Simulation summary

| Formula | Symmetry | System | expt. | Method | IP [eV] |
|---|---|---|---|---|---|
| cristobalite SiO<sub>2</sub> | P4<sub>1</sub>2<sub>1</sub>2 | (1 0 0) surface, 5.0 Å film | SiO2 (amorphous): ionisation energy = 9.4 eV | HSE06 hybrid DFT | 9.9 |